amorphous Ga-Zn-O with Ga:Zn = 5:1, Ga atom (bonded to 4 O; 2.89 Å from the defect) at an O vacancy (charge 0; the missing O was bonded to 2 Ga and 1 Zn; nearest metals Ga at 1.6 Å, Ga at 1.6 Å, Zn at 2.3 Å, Ga at 2.9 Å and Ga at 3.2 Å); LAK on r²SCAN geometries (remark: such values missed their lab check; a learned potential made the glass); nuclear quadrupole coupling constant C_Q of ⁷¹Ga: 17.0 MHz
amorphous Ga-Zn oxide (Ga:Zn = 2:1), Ga atom (neighbours O at 1.84, 1.84 and 1.93 Å; H at 1.55 Å; nearest metal Ga at 2.70 Å; 1.55 Å from the defect) at an O vacancy with one H 3.4 Å away (charge +1; as H on metal; the missing O was bonded to 2 Ga and 1 Zn; the metals nearest to the vacant site are Ga at 1.7 Å, Ga at 2.0 Å, Zn at 2.1 Å, Ga at 3.3 Å and Zn at 3.4 Å); HSE06 on r²SCAN geometries (remark: such values missed their lab check; a learned potential made the glass; the sign means little, as η is near 1); nuclear quadrupole coupling constant C_Q of ⁷¹Ga: -28.8 MHz; η (EFG): 0.89